## clean Ru(0001), reaction NiCp2 → C10H9Ni* + H* (by C-H scission; NiCp2 = bis(cyclopentadienyl)nickel) at a full inhibitor layer of (dimethylamino)trimethylsilane (bound by SiMe3(NMe2) → SiC5H14N* + ½ H2; 1.9 per nm²), 1.57 nm² supercell
r2SCAN+rVV10 results
remark: the inhibitors move aside, over an unknown barrier
Bader atomic charge of the Ru atom taking part in the reaction, at the transition state: 0.10 e
Bader atomic charge of the C atom taking part in the reaction, at the transition state: -0.29 e
Bader atomic charge of the H atom taking part in the reaction, at the transition state: -0.05 e

## OH-terminated disordered RuO2 layer on Ru(0001) at 3.8 OH/nm², modelling native ruthenium oxide, reaction Hf(NMe2)4 → C8H23HfN4* + H* (by C-H scission; Hf(NMe2)4 = tetrakis(dimethylamido)hafnium) at a full inhibitor layer of butanethiol (bound by BuSH + OH* → C4H9S* + H2O; 3.8 per nm²), less one molecule per cell,, 1.57 nm² supercell
r2SCAN+rVV10 results
remark: an unconfirmed saddle; one patch of a glass that a learned potential made; the reference layer relaxed to a lower form
Bader atomic charge of the Ru atom taking part in the reaction, at the transition state: 1.58 e
Bader atomic charge of the O atom taking part in the reaction, at the transition state: -0.94 e
Bader atomic charge of the C atom taking part in the reaction, at the transition state: 0.31 e
Bader atomic charge of the H atom taking part in the reaction, at the transition state: 0.39 e

## a-Al2O3 at 7.2 OH nm⁻² with surface-bound O-Ru(C6H6)(chd·H)* from the Ru(C6H6)(chd) + O-H* step that moves H onto chd, reaction Ru(C6H6)(chd·H)* + H2 → Ru(chd·H)(H2)* + C6H6 (with the co-reactant's H-H bond parted), 1.11 nm² supercell
r2SCAN+rVV10 results
remark: one patch of a glass that a learned potential made; the slab has a lower form
Bader atomic charge of the Ru atom taking part in the reaction, at the transition state: 0.87 e